Computed values

Formula & Case & Functional & Remark & Result \\
\hline
Al on Zr's site in a stack of monoclinic ZrO$_{2}$(010) between TiN(001) electrodes with 5.5 more O per nm² & 7-fold O-coordinated site in m-ZrO$_{2}$, 8.4 Å from the electrode's outermost plane at interface 1, 9.2×10¹³ cm⁻² & r²SCAN & one site in one model & defect charge state with E$_{F}$ aligned to the electrode Fermi level -1 e; change in the electrode's Bader electron count caused by the defect -0.35; Bader charge on Al 2.60 e; nearest-neighbour distance of the Al atom (Al–O) 1.88 Å \\
additional rhodium atom in the amorphous Hf$_{41}$Si$_{11}$N$_{48}$ matrix & initially placed in the largest voids and relaxed, averaged over sites & PBEsol on r2SCAN geometries & not checked against measurements; a learned potential made the glass & solution energy relative to bulk Rh -0.69 eV \\